[r²SCAN molecular dynamics] F-terminated Si(100)-(2×1) (one F per dimer atom), one impact of a neutral 75 eV Ar atom, incident along the normal, aimed at a point 0.1 Å from the middle of the widest gap between the top atoms, on a line that passes 1.89 Å from Si 1.2 Å below the top and 0.15 Å from Si 2.5 Å below the top, slab at 0 K, at the moment of the greatest force on the projectile (remark: one trajectory, not a mean): net force on the projectile = 115.1 eV/Å, projectile distance to the closest silicon atom = 1.27 Å, projectile kinetic energy = 25.35 eV
[r²SCAN molecular dynamics] single free layer of graphene, one impact of a neutral 50 eV Ar atom, incident at 75° from the normal, on a line that passes 1.77 Å from C at the top and 1.39 Å from C at the top, slab at 0 K, at the moment of the greatest force on the projectile (remark: one trajectory, not a mean): net force on the projectile = 8.4 eV/Å, projectile distance to the closest carbon atom = 2.07 Å, projectile depth coordinate measured from the host's highest atom (positive into the solid) = -1.94 Å, projectile kinetic energy = 45.33 eV
[r²SCAN molecular dynamics] α-cristobalite SiO2(101) with 4.9 single silanols per nm², after adding 2.5 HF per nm², one impact of a neutral 25 eV Ar atom, incident along the normal, on a line that passes 1.30 Å from O 1.1 Å below the top and 0.26 Å from Si 2.1 Å below the top, slab at 0 K, at the moment of the greatest force on the projectile (remark: one trajectory, not a mean): net force on the projectile = 30.1 eV/Å, projectile distance to the closest silicon atom = 1.64 Å, projectile depth coordinate measured from the host's highest atom (positive into the solid) = 0.69 Å, projectile kinetic energy = 3.45 eV
[r²SCAN molecular dynamics] reconstructed clean β-Si3N4(0001), one impact of a neutral 35 eV Ar atom, incident along the normal, on a line that passes 1.78 Å from N 0.8 Å below the top and 0.46 Å from Si 1.9 Å below the top, slab at 0 K, at the moment of the greatest force on the projectile (remark: one trajectory, not a mean): net force on the projectile = 50.8 eV/Å, projectile distance to the closest silicon atom = 1.49 Å, projectile depth coordinate measured from the host's highest atom (positive into the solid) = 0.69 Å, projectile kinetic energy = 9.05 eV